DD-PBE0 on HSE06 geometries run on 3C-SiC (F-43m), Mo on Si's site, 3C polytype, charge +1, spin 1/2, about D2d symmetry, nucleus: Si with 4 C at 1.88 to 1.89 Å, 4.36 Å from the atom with the most spin, mean of 4 alike (remark: the isotropic part lacks core polarization) finished: A_iso(²⁹Si) = -1.22 MHz, ²⁹Si dipolar hyperfine coupling T (A∥ = a_iso + 2T) = -0.21 MHz
PBEsol on HSE06 geometries run on β-N4Si3 (P6_3/m), point defect Pd_Si, charge +1, spin 1/2, about Cs symmetry, nucleus: Si with 4 N at 1.71 to 1.75 Å, 3.13 Å from the atom with the most spin (remark: the isotropic part lacks core polarization) finished: A_iso(²⁹Si) = -5.23 MHz, ²⁹Si dipolar hyperfine coupling T (A∥ = a_iso + 2T) = -1.18 MHz
r2SCAN on HSE06 geometries run on α-quartz SiO2 (P3221), Ga on Si's site next to Ge on Si's site, charge 0, spin 1/2, about C1 symmetry, nucleus: Si with 4 O at 1.60 to 1.62 Å, 3.97 Å from the atom with the most spin (remark: HSE06, which gave the structure, may spread the hole too far; the isotropic part lacks core polarization) finished: A_iso(²⁹Si) = 6.51 MHz, ²⁹Si dipolar hyperfine coupling T (A∥ = a_iso + 2T) = -0.47 MHz
PBEsol on HSE06 geometries run on diamond cubic Si, point defect Ti_i, charge 0, spin 1, about C3v symmetry, nucleus: Si with 4 Si at 2.35 to 2.36 Å, 4.52 Å from the atom with the most spin, mean of 3 alike (remark: the ground state is unsure; the isotropic part lacks core polarization) finished: A_iso(²⁹Si) = 3.58 MHz, ²⁹Si dipolar hyperfine coupling T (A∥ = a_iso + 2T) = -0.10 MHz